| Formula | Space group | System | Method | Remark | Result |
|---|---|---|---|---|---|
| W-Mo-Ru-Cu compound WMoRu<sub>4</sub>Cu<sub>2</sub> | Amm2, orthorhombic | - | LAK | - | DOS within ~0.2 eV of E<sub>F</sub> 0.845 states/eV per atom |
| TiZrCu | I4mm | - | LDA | - | DOS within ~0.2 eV of E<sub>F</sub> 0.681 states/eV per atom; Fermi velocity averaged over the Fermi surface 3.261 10⁵ m/s; direction-averaged Drude plasma frequency 3.567 eV; in-plane Drude plasma frequency 3.692 eV; Drude ħω_p (c-axis component) 3.303 eV; orientationally averaged ρλ figure of merit 15.60 10⁻¹⁶ Ω m² |
| Mg<sub>2</sub>Hg<sub>3</sub>S<sub>5</sub> (magnesium mercury sulfide) | R-3m, rhombohedral | - | PBEsol | - | DOS within ~0.2 eV of E<sub>F</sub> 0.321 states/eV per atom |
| HgPb2ZnTe4 | C2/m | - | LDA | - | DOS within ~0.2 eV of E<sub>F</sub> 0.270 states/eV per atom |
| Hf-Ni compound HfNi<sub>3</sub> | Pm-3m, cubic | on the lattice of HfIr3 | revTPSS | doubtful: the average over energy may be far from the value at the Fermi level itself, and can even change the other way | DOS within ~0.2 eV of E<sub>F</sub> 0.588 states/eV per atom |
| WGeSi | Fdd2 | - | PBEsol+SOC | - | DOS within ~0.2 eV of E<sub>F</sub> 0.405 states/eV per atom |
| Y-Ag-Ni compound YAgNi | Imma, orthorhombic | - | HSE06 | doubtful: it relaxed to a cell whose proportions differ from the given one's by over 8% | DOS within ~0.2 eV of E<sub>F</sub> 0.410 states/eV per atom |
| Cu<sub>7</sub>Si (copper silicide) | Fm-3m, cubic | +0.5% uniaxial strain along [110] | PBEsol+D3(BJ) | - | DOS within ~0.2 eV of E<sub>F</sub> 0.274 states/eV per atom |
| Pt2Au | P-3m1 | - | WC | - | DOS within ~0.2 eV of E<sub>F</sub> 1.193 states/eV per atom; Fermi velocity averaged over the Fermi surface 4.103 10⁵ m/s |
| NiAs-type aluminum phosphide | - | at 8 GPa | OFR2 | - | DOS within ~0.2 eV of E<sub>F</sub> 0.138 states/eV per atom |
| Hf<sub>2</sub>V<sub>2</sub>CN<sub>3</sub> | Pmm2, orthorhombic | - | HSE06 | - | DOS within ~0.2 eV of E<sub>F</sub> 0.124 states/eV per atom; degree of spin polarisation around E<sub>F</sub> -9.88 %; largest local spin magnetic moment μ<sub>spin</sub> 1.774 μ_B |
| Zr<sub>3</sub>STe<sub>3</sub>Se<sub>2</sub> | P1, triclinic | - | BEEF-vdW | - | DOS within ~0.2 eV of E<sub>F</sub> 0.097 states/eV per atom |
| CoB | Cmcm | - | TM | - | DOS within ~0.2 eV of E<sub>F</sub> 0.351 states/eV per atom; Fermi velocity averaged over the Fermi surface 3.142 10⁵ m/s |
| YRu<sub>2</sub>GaSi (yttrium ruthenium gallium silicide) | I4mm, tetragonal | - | r²SCAN | - | DOS within ~0.2 eV of E<sub>F</sub> 0.371 states/eV per atom; direction-averaged Drude plasma frequency 2.303 eV; in-plane Drude plasma frequency 2.690 eV; Drude ħω_p (c-axis component) 1.201 eV; orientationally averaged ρλ figure of merit 36.57 10⁻¹⁶ Ω m²; resistivity–mean free path product in the basal plane 27.35 10⁻¹⁶ Ω m² |
| Ti-Rh compound Ti<sub>2</sub>Rh | I4/mmm, tetragonal | -2.4% biaxial strain in the (001) plane | HISS | doubtful: the average over energy may be far from the value at the Fermi level itself, and can even change the other way | DOS within ~0.2 eV of E<sub>F</sub> 0.335 states/eV per atom |
| SiGe4C | P3m1 | at 4.5 GPa | vdW-DF3-opt2 | - | DOS within ~0.2 eV of E<sub>F</sub> 0.092 states/eV per atom |